{"compound": "SnCuLu", "space_group": "No. 186", "method": "r²SCAN", "crystallographic density Dx [g/cc]": 9.69, "E_compound − E_competing phases [meV atom⁻¹]": 14, "cohesive energy [eV atom⁻¹]": 4.43, "total DOS at the Fermi energy [per eV per atom]": 0.12}
{"compound": "CsAl(SO4)2 (anhydrous cesium alum)", "space_group": "No. 164", "method": "r²SCAN", "crystallographic density Dx [g/cc]": 3.15, "E_compound − E_competing phases [meV atom⁻¹]": 30, "cohesive energy [eV atom⁻¹]": 4.78}